r²SCAN+rVV10 run on HgBiAs (R3m) finished: B_0 = 21 GPa
r²SCAN+rVV10 run on Tl2BaTcI8 (P-1) finished: centre of gravity of the occupied Tc 4d states with respect to the top of the valence band = -3.02 eV, I 5p orbital occupancy per atom = 5.3, centre of gravity of the occupied I 5p states with respect to the top of the valence band = -1.90 eV
r²SCAN + SOC run on Tl3InF6 (Fm-3m) finished: spin-splitting energy ΔE (VB) = 0.00 meV, coefficient α of the SOC-induced valence-band spin splitting = 0.00 eV Å, CB spin splitting = 0.00 meV, conduction-band spin-splitting coefficient α = 0.00 eV Å
r2SCAN meta-GGA run on Ti2Pd2Au (Cmcm) finished: shear modulus G = 57.1 GPa, elastic modulus = 154 GPa, Poisson's ratio σ = 0.35, crystal density = 10.6 g/cm³, bulk modulus (K) = 167 GPa, A_U = 0.63